Calculations on a substitutional Cr impurity at the Ge site in monoclinic In₂Ge₂O₇ (substituted fraction x = 1/8) with B1WC yield a calculated occupied-unoccupied gap of 2.347 eV, a net spin magnetic moment per cell of 2 μ_B and a highest spin moment of any atom of 1.873 μ_B.
Calculations on La3YCo2In2 (space group Cm) with PET-OMat-S (machine-learned potential) yield a ΔHf of -0.3 eV/atom.
Experiment gives AgGaTe2 (I-42d) a band gap of 1.31 eV (chalcopyrite, 300 K, direct). Calculations on AgGaTe2 (space group I-42d) with r2SCANh yield a calculated largest eigenvalue gap in the neighborhood of the Fermi level of 1.243 eV and a calculated occupied-unoccupied gap of 1.243 eV.
Calculations on the (110) surface of MgSc2Zn (space group P4mm) (11.1 Å film) with r2SCAN-L yield a calculated energy band gap of 0.0 eV.
Calculations on Sc3AuIn2 (space group P4/mmm) with DFT (r2SCAN) yield a mean atomic volume of 21 Å3/atom.
With DFT (PBEsol), we obtain for monoclinic CuNiZn₂Si (space group P2/m, monoclinic) a ΔHf of -0.2 eV/atom.
With r2SCAN+SOC, we obtain for the monoclinic Sr₂Pt₂In (010) surface (space group C2/c, monoclinic) (5.9 Å thick layer) a calculated energy band gap of 0.0 eV.
Calculations on hexagonal MgIn₂P₂ (space group P6₃/mmc, hexagonal) with DFT-LDA yield a N(E) within ~0.2 eV of EF of 0.071 states/eV per atom.